Simulation summary

- orthorhombic copper(II) sulphide: r²SCAN width of the hyperbolic region 1.00 eV, absorptive part ε_2 of the interband dielectric function averaged from 800 to 2500 nm 4.0
- tetragonal Pd1 Rh1 Sn2 Sr1 (space group No. 119): r²SCAN width of the hyperbolic region 0.00 eV, absorptive part ε_2 of the interband dielectric function averaged from 800 to 2500 nm 23
- orthorhombic Al4 Au1 Ca1 (space group No. 63): r²SCAN width of the hyperbolic region 0.00 eV, absorptive part ε_2 of the interband dielectric function averaged from 800 to 2500 nm 40
- tetragonal B1 C1 Hf1 Ni1 (space group No. 129): r²SCAN width of the hyperbolic region 0.00 eV, absorptive part ε_2 of the interband dielectric function averaged from 800 to 2500 nm 21
- BaCaGa2Al2 (space group P-3m1): r²SCAN width of the hyperbolic region 0.00 eV, absorptive part ε_2 of the interband dielectric function averaged from 800 to 2500 nm 22
- Y2Fe2Al (space group P4/mbm): r²SCAN width of the hyperbolic region 0.00 eV, absorptive part ε_2 of the interband dielectric function averaged from 800 to 2500 nm 36
- tetragonal Ag2 Ba1 In6 (space group No. 123): r²SCAN width of the hyperbolic region 0.00 eV, absorptive part ε_2 of the interband dielectric function averaged from 800 to 2500 nm 55
- Y2PtGa (space group P4/mmm): r²SCAN width of the hyperbolic region 0.00 eV, absorptive part ε_2 of the interband dielectric function averaged from 800 to 2500 nm 25
- hexagonal S1 Sb3 Zr5 (space group No. 193): r²SCAN width of the hyperbolic region 0.00 eV, absorptive part ε_2 of the interband dielectric function averaged from 800 to 2500 nm 39
- monoclinic Ca3 Rh2 Zn4 (space group No. 12): r²SCAN width of the hyperbolic region 0.00 eV, absorptive part ε_2 of the interband dielectric function averaged from 800 to 2500 nm 36
- tetragonal Bi1 In3 Pt4 Sr2 (space group No. 115): r²SCAN width of the hyperbolic region 0.00 eV, absorptive part ε_2 of the interband dielectric function averaged from 800 to 2500 nm 45
- SrRhSn3 (space group I4mm): r²SCAN width of the hyperbolic region 0.00 eV, absorptive part ε_2 of the interband dielectric function averaged from 800 to 2500 nm 41
- orthorhombic Cu4 Si1 Zn1 (space group No. 63): r²SCAN width of the hyperbolic region 0.00 eV, absorptive part ε_2 of the interband dielectric function averaged from 800 to 2500 nm 39
- tetragonal As1 La4 Se3 (space group No. 139): r2SCAN+rVV10 width of the hyperbolic region 0.00 eV, absorptive part ε_2 of the interband dielectric function averaged from 800 to 2500 nm 1.4
- tetragonal Ga5 Ir4 Pd1 (space group No. 123): r²SCAN width of the hyperbolic region 0.00 eV, absorptive part ε_2 of the interband dielectric function averaged from 800 to 2500 nm 26
- tetragonal La2 Ni2 Zn1 (space group No. 127): r²SCAN width of the hyperbolic region 0.00 eV, absorptive part ε_2 of the interband dielectric function averaged from 800 to 2500 nm 47